Computed values

When Si2C3 (R3m) (at 2 GPa) is calculated with SCAN, the calculated energy band gap is 0.00 eV. We ran HSE06@PBE on BaPbZr2O6 (Amm2) and found that its calculated energy band gap is 5.13 eV. We ran HLE17 on MgZn$_4$SeTe$_4$ (R3m) and found that its calculated energy band gap is 1.52 eV. When SiGe (P-6m2) (+0.75% biaxial strain in the (10-10) plane) is calculated with TASK, the calculated energy band gap is 0.90 eV. In experiments on Si0.5Ge0.5 (alloy, amorphous), the optical gap is 1.43 eV (film, hydrogenated a-Si,Ge:H, about 50 at.% Ge, magnetron sputtered, Tauc plot). When the Co-Cu compound CoCu$_7$ (P$\bar{6}$m2) (at the lattice parameters of Cu$_7$Ag) is calculated with BLYP, the calculated energy band gap is 0.00 eV. When the vanadium molybdenum sulfide V$_2$MoS$_6$ (P$\bar{1}$) (at the lattice parameters of V$_2$MoSe$_6$) is calculated with PBEsol+DMFT, the calculated energy band gap is 0.00 eV. When InB$_3$N$_2$Sb$_2$ (Pmm2) is calculated with HSE06, the calculated energy band gap is 0.00 eV. We ran B3LYP on Rb$_2$HfClBr$_5$ (I4mm) and found that its calculated energy band gap is 4.73 eV. We ran evGW0@r2SCAN on CdHg2Zn3Se6 (Pmm2) and found that its calculated energy band gap is 1.10 eV. When C$_{18}$H$_{12}$N$_2$S$_2$ (P$\bar{1}$) is calculated with HSEsol, the calculated energy band gap is 0.91 eV. We ran LDA on TlGaSSe (P6$_3$mc) (remark: doubtful: the gap is so narrow that the bands may be crossed or inverted) and found that its calculated energy band gap is 0.14 eV. When the Pt-Rh-Ni-Al compound PtRhNiAl$_3$ (P4mm) (uniaxial strain ∥ [110]: +1.2%) is calculated with HSE06, the calculated energy band gap is 0.00 eV. When the Co-Pd compound Co$_5$Pd$_3$ (Pmm2) is calculated with PBEsol+DMFT, the calculated energy band gap is 0.00 eV. When TlSe-type InGaTe2 (I4/mcm) (-3% biaxial strain in the (100) plane, other dimensions held) is calculated with WC, the calculated energy band gap is 0.00 eV. When YCuO3 (R-3c) is calculated with WC, the calculated energy band gap is 0.00 eV. When rock-salt NbC (Fm$\bar{3}$m) (+0.8% isotropic strain within the (110) plane) is calculated with HSE06, the calculated energy band gap is 0.00 eV. In the lab, unstrained NbC (NaCl type, Fm-3m) shows a band gap of 0 eV (a metal, no gap).